{"formula": "Ba3Ag2P4", "sg": "C2/m", "xc": "r²SCAN+rVV10", "interband ε2 at 0.5 eV": 27, "interband ε2 at 0.75 eV": 14, "interband ε2 at 1 eV": 7.1, "interband ε2 at 1.25 eV": 6.9, "interband ε2 at 1.5 eV": 7.4, "interband ε2 at 2 eV": 7.4}
{"formula": "Mn2RhO6", "sg": "P-31m", "xc": "r²SCAN+U+rVV10", "closest Mn–O contact distance [Å]": 1.91, "closest Rh–O contact distance [Å]": 1.99}